## AlB2P2As [No. 36], V_P× (next to 2 B), supercell of 72 atoms
DD-r2SCANH results
remark: doubtful
calculated widest band gap in the vicinity of the Fermi level: 0.844 eV
calculated HOMO-LUMO gap: 0.844 eV

## SnSiS2Te2 [No. 4]
LAK results
remark: doubtful: it includes the strain energy of another functional's geometry
E_form: -0.34 eV/atom